1. stannic sulfide (SnS$_{2}$) [R$\bar{3}$m, No. 166]: HSE06, on the structure from r²SCAN+rVV10 optical dielectric constant ε$_{∞}$ calculated with HSE06 6.43; vs experiment: SnS2 (P-3m1): electronic permittivity 7.6 (in the basal plane, infrared reflectivity)
2. ZrSe2 [R-3m]: HSE06, on the structure from r²SCAN+D4 optical dielectric constant ε$_{∞}$ calculated with HSE06 8.80
3. Cr$_{2}$MoO$_{6}$ [P4$_{2}$/mnm, No. 136]: HSE06, on the structure from r²SCAN+U optical dielectric constant ε$_{∞}$ calculated with HSE06 6.50
4. AlSnF5 [P21/c]: HSE06, on the structure from r²SCAN optical dielectric constant ε$_{∞}$ calculated with HSE06 2.50
5. K$_{3}$TaNb$_{2}$B$_{6}$O$_{18}$ [Pc, No. 7]: HSE06, on the structure from r²SCAN optical dielectric constant ε$_{∞}$ calculated with HSE06 3.02
6. Hf2Ti3GeO12 [P-1]: HSE06, on the structure from r²SCAN optical dielectric constant ε$_{∞}$ calculated with HSE06 4.97
7. GdTaO$_{3}$ [P2$_{1}$, No. 4]: HSE06, on the structure from r²SCAN optical dielectric constant ε$_{∞}$ calculated with HSE06 6.32
8. RbV3Mo2O14 [Cm]: HSE06, on the structure from r²SCAN optical dielectric constant ε$_{∞}$ calculated with HSE06 3.78
9. chromium sesquioxide (Cr$_{2}$O$_{3}$) [Pbca, No. 61]: HSE06, on the structure from r²SCAN+U optical dielectric constant ε$_{∞}$ calculated with HSE06 5.37; vs experiment: Cr2O3 (R-3c): electronic permittivity 6.5 (from n squared)
10. VTcTe [F$\bar{4}$3m, No. 216]: HSE06, on the structure from r²SCAN+rVV10 optical dielectric constant ε$_{∞}$ calculated with HSE06 24.01
11. Sr2ZrTi(BO3)4 [R-3]: HSE06, on the structure from r²SCAN optical dielectric constant ε$_{∞}$ calculated with HSE06 3.27